Calculated properties

r2SCAN with a full core hole run on low-density amorphous InGaZnO4 (5.24 g/cm³), O atom (neighbours Ga at 1.83 Å (which has 4 O), In at 2.05 Å (5 O), In at 2.18 Å (6 O)), pristine, quenched model 4, 1 eV broadening, energies calibrated against the measured ZnO peak (remark: such values missed their lab check; a learned potential made the glass) finished: onset of the O K-edge absorption (where the cross-section reaches 0.25 Mb) = 532.01 eV, centroid of the O K-edge absorption (over 528 to 548 eV) = 538.15 eV, peak energy of the O K-edge absorption (1st of 4 peaks) = 533.4 eV, peak energy of the O K-edge absorption (2nd of 4 peaks) = 535.1 eV, peak energy of the O K-edge absorption (3rd of 4 peaks) = 538.5 eV, peak energy of the O K-edge absorption (4th of 4 peaks) = 544.9 eV